| crystal | theory | remark | result |
|---|---|---|---|
| GaAs incorporating 50% GaP and 10^17.45 zinc atoms per cm³, grown at 550 °C with anion share 0.57 under a hydrogen pressure of 10^−1 bar and subsequently heat-treated at 550 °C | Our DFT code (r²SCAN) | an upper limit | log₁₀ of the concentration of compensating charges in cm⁻³ 12 |
| tantalum-doped WSe2 with a dopant concentration of 10^17.1 cm⁻³, annealed at 425 °C after growth at 600 °C, an anion share of 0.3 and a hydrogen partial pressure of 10^−3.5 bar | VASP (PBEsol) | an upper limit | log₁₀ of the concentration of compensating charges in cm⁻³ 12 |
| GeO2, doped with 10^15 cm⁻³ Ga, grown at 1100 °C with anion share 1 and 10^0 bar of hydrogen, annealed at 1100 °C | Our DFT code (r²SCAN) | hydrogen from H2 or its compound with the anion, whichever gives it the lower chemical potential; an upper limit | log₁₀ of the concentration of compensating charges in cm⁻³ 12 |
| silicon (dopant: gallium, concentration: 10^19.5 atoms/cm³, growth temperature: 1100 °C) | Our DFT code (r²SCAN) | an upper limit | log₁₀ of the concentration of compensating charges in cm⁻³ 12 |
| GaP with 25% GaAs, doped with 10^17.25 cm⁻³ Be, grown at 600 °C with anion share 0.4 and 10^−1 bar of hydrogen, annealed at 475 °C | HSE (33% exact exchange) defect energies in mass action | an upper limit | log₁₀ of the concentration of compensating charges in cm⁻³ 12 |
| MgTe incorporating 10% ZnTe and 10^15.6 nitrogen atoms per cm³, grown at 600 °C with anion share 0.7 under a hydrogen pressure of 10^0 bar and subsequently heat-treated at 600 °C | Our DFT code (r²SCAN) | an upper limit | log₁₀ of the concentration of compensating charges in cm⁻³ 12 |
| SnSe–SnS alloy (35% SnS) doped with Na to 10^17 cm⁻³ and grown at 360 °C at anion share 1 | VASP (PBEsol with hybrid band edges) | an upper limit | log₁₀ of the concentration of compensating charges in cm⁻³ 12 |
| sodium-doped SnS with a dopant concentration of 10^19.7 cm⁻³, annealed at 350 °C after growth at 380 °C, an anion share of 1 and a hydrogen partial pressure of 10^−4 bar | VASP (PBEsol) | hydrogen from H2 or its compound with the anion, whichever gives it the lower chemical potential; an upper limit | log₁₀ of the concentration of compensating charges in cm⁻³ 12 |
| InAs incorporating 47% GaAs and 10^16.1 magnesium atoms per cm³, grown at 500 °C with anion share 0.2 under a hydrogen pressure of 10^−1 bar and subsequently heat-treated at 400 °C | VASP (PBEsol) | an upper limit | log₁₀ of the concentration of compensating charges in cm⁻³ 12 |
| Cu2O with 10^18 nitrogen dopant atoms per cubic centimetre, synthesized at 880 °C with the anion share set to 0.4 | VASP (PBEsol with hybrid band edges) | - | log₁₀ of the concentration of compensating charges in cm⁻³ 19.02 |
| magnesium-doped AlN with a dopant concentration of 10^17.85 cm⁻³, annealed at 800 °C after growth at 1400 °C, an anion share of 1 and a hydrogen partial pressure of 10^−1 bar | Our DFT code (r²SCAN) | hydrogen from H2 or its compound with the anion, whichever gives it the lower chemical potential; an upper limit | log₁₀ of the concentration of compensating charges in cm⁻³ 12 |
| magnesium-doped GaSb with a dopant concentration of 10^19 cm⁻³, annealed at 450 °C after growth at 600 °C, an anion share of 0.5 and a hydrogen partial pressure of 10^−1 bar | Our DFT code (r²SCAN) | an upper limit | log₁₀ of the concentration of compensating charges in cm⁻³ 12 |
| zinc-doped GaP with a dopant concentration of 10^16.75 cm⁻³, annealed at 550 °C after growth at 850 °C, an anion share of 0.3 and a hydrogen partial pressure of 10^−1 bar | VASP (PBEsol with hybrid band edges) | an upper limit | log₁₀ of the concentration of compensating charges in cm⁻³ 12 |
| silicon (dopant: boron, concentration: 10^19.5 atoms/cm³, growth temperature: 1200 °C) | HSE (25% exact exchange in Si, 33% in Ge) defect energies with mass action | an upper limit | log₁₀ of the concentration of compensating charges in cm⁻³ 12 |
| GaAs with 5% GaP, doped with 10^16.87 cm⁻³ Be, grown at 720 °C with anion share 0.4 | Our DFT code (r²SCAN) | an upper limit | log₁₀ of the concentration of compensating charges in cm⁻³ 12 |
| GaSb incorporating 40% AlSb and 10^19.5 beryllium atoms per cm³, grown at 450 °C with anion share 0.5 under a hydrogen pressure of 10^−3 bar and subsequently heat-treated at 350 °C | Our DFT code (r²SCAN) | an upper limit | log₁₀ of the concentration of compensating charges in cm⁻³ 12 |
| beryllium-doped BAs with a dopant concentration of 10^16.3 cm⁻³, annealed at 900 °C after growth at 900 °C, an anion share of 0.15 and a hydrogen partial pressure of 10^−3 bar | VASP (PBEsol with hybrid band edges) | an upper limit | log₁₀ of the concentration of compensating charges in cm⁻³ 12 |
| germanium (dopant: gallium, concentration: 10^17 atoms/cm³, growth temperature: 900 °C) | VASP (PBEsol with hybrid band edges) | an upper limit | log₁₀ of the concentration of compensating charges in cm⁻³ 12 |
| MoTe2 with 10^18.5 niobium dopant atoms per cubic centimetre, synthesized at 800 °C with the anion share set to 0.3 | VASP (PBEsol) | an upper limit | log₁₀ of the concentration of compensating charges in cm⁻³ 12 |
| WS2 with 10^20.7 niobium dopant atoms per cubic centimetre, synthesized at 800 °C with the anion share set to 0.9 | Our DFT code (r²SCAN) | an upper limit | log₁₀ of the concentration of compensating charges in cm⁻³ 12 |
| GeSi grown at 400 °C with 10% Si and Ga doping of 10^20.47 cm⁻³ | HSE (25% exact exchange in Si, 33% in Ge) defect energies with mass action | an upper limit | log₁₀ of the concentration of compensating charges in cm⁻³ 12 |
| GaAs, doped with 10^18.24 cm⁻³ Zn, grown at 420 °C with anion share 0.6 | Our DFT code (r²SCAN) | an upper limit | log₁₀ of the concentration of compensating charges in cm⁻³ 12 |
| crystal of CuAlS2 grown at anion share 0.4, copper share 0.8 and a temperature of 600 °C, with zinc doping of 10^17.2 per cm³ | VASP (PBEsol) | - | log₁₀ of the concentration of compensating charges in cm⁻³ 14.25; dopant supersaturation -0.730 eV |
| Ge with 50% Si, doped with 10^19.5 cm⁻³ Ga, grown at 475 °C | VASP (PBEsol) | an upper limit | log₁₀ of the concentration of compensating charges in cm⁻³ 12 |
| crystal of CuGaS2 grown at anion share 1, copper share 1 and a temperature of 920 °C, with zinc doping of 10^15 per cm³ | HSE (33% exact exchange) defect energies with mass action | - | log₁₀ of the concentration of compensating charges in cm⁻³ 17.23; dopant supersaturation -1.36 eV |
| SnSe, doped with 10^18.35 cm⁻³ Na, grown at 300 °C with anion share 0.9 | VASP (PBEsol with hybrid band edges) | an upper limit | log₁₀ of the concentration of compensating charges in cm⁻³ 12 |
| MoS2, doped with 10^17.6 cm⁻³ Nb, grown at 700 °C with anion share 0.6 | HSE06 defect energies in mass action | an upper limit | log₁₀ of the concentration of compensating charges in cm⁻³ 12 |
| CuGaO2, doped with 10^18.5 cm⁻³ Zn, grown at 900 °C with anion share 1 and copper share 1 | VASP (PBEsol with hybrid band edges) | - | log₁₀ of the concentration of compensating charges in cm⁻³ 19.77 |
| GaSb incorporating 45% GaAs and 10^17.8 zinc atoms per cm³, grown at 700 °C with anion share 0.5 under a hydrogen pressure of 10^−1 bar and subsequently heat-treated at 450 °C | Our DFT code (r²SCAN) | an upper limit | log₁₀ of the concentration of compensating charges in cm⁻³ 12 |
| GaSb with 10^18.5 zinc dopant atoms per cubic centimetre, synthesized at 600 °C with the anion share set to 0.5 | Our DFT code (r²SCAN) | an upper limit | log₁₀ of the concentration of compensating charges in cm⁻³ 12 |
| silicon containing 10^16.1 In atoms/cm³ and 10^20 Sn atoms/cm³ as grown in a 10^0 bar hydrogen ambient at 550 °C | VASP (PBEsol with hybrid band edges) | an upper limit | log₁₀ of the concentration of compensating charges in cm⁻³ 12 |
| ZnTe with 10^17 phosphorus dopant atoms per cubic centimetre, synthesized at 700 °C with the anion share set to 0.4 | VASP (PBEsol) | an upper limit | log₁₀ of the concentration of compensating charges in cm⁻³ 12 |